With r2SCAN+rVV10, we obtain for the (01-1) surface of triclinic CuS2Br6 (P-1, #2) an E_surf of 0.18 J m-2. Calculations on rhombohedral BiYO3 (R3c, #161) with Meep, on r2SCAN with the gap of HSE06 yield an efficiency of one zone of a flat lens at a wavelength of 532 nm of 42.5 %. With r²SCAN, we obtain for orthorhombic MnFeP (Pnma) an atomic volume of 11.6 Å³/atom. With r²SCAN, we obtain for FeVSbO6 (P42nm) a lowest optical phonon frequency at Γ of 116 cm-1. Calculations on tetragonal AlFe5Si4 (P4/mmm, #123) with r²SCAN yield an E_form of -0.28 eV per atom. With r²SCAN, we obtain for orthorhombic RuSb (Pnma, #62) a degree of current spin polarization (negative when minority-spin dominated) of 0.00 %, a smallest unscreened plasma frequency for any polarisation direction of 3.09 eV, a plasma frequency maximized over polarization directions of 4.55 eV, a resistivity–MFP product of 12.5 10⁻¹⁶ Ω m², a resistivity times electron mean free path along the axis where the product is smallest of 9.2 10⁻¹⁶ Ω m² and a resistivity × electron MFP, worst axis of 15.9 10⁻¹⁶ Ω m². Calculations on monoclinic Al2GaN3 (Cm, #8) with Boltzmann equation in r2SCAN yield a ratio of coherence conductivity κ_c to total lattice thermal conductivity κ_L at room temperature (BTE with the r2SCAN functional) of 0.00 %, a ratio of maximum to minimum directional lattice thermal conductivity at room temperature from the Boltzmann transport equation with the r2SCAN functional of 1.48, a lowest principal lattice thermal conductivity at room temperature from the phonon Boltzmann equation with r2SCAN force constants of 105.81 W/mK, a mean relative spectral width of the phonon modes at room temperature from Boltzmann transport theory at the r²SCAN level of 0.30 % and an average lattice thermal conductivity at room temperature (r2SCAN) of 129.26 W/mK. With r²SCAN, we obtain for the (20-1) surface of La3Nb8O24 (C2/m) an E_surf of 1.05 J m-2.